Simulation summary

## orthorhombic CuHgO6Si2 [Imma]
r²SCAN results
mass density: 2.13 g/cm^3
cohesive energy: 5.02 eV per atom